Calculated properties

HISS predicts that a near-interface O dangling bond back-bonded to three Hf for amorphous HfO2 on monolayer MoS2 (distance from interface 1 into the amorphous HfO2: 2.0 Å) (remark: one site in one model; shallow levels aren't counted; the carrier is trapped on other atoms nearby) has a stable defect charge at EF = EV of 1L-MoS2 of 0.00 e and a most stable charge state for EF at the CBM of single-layer MoS2 of -1 e.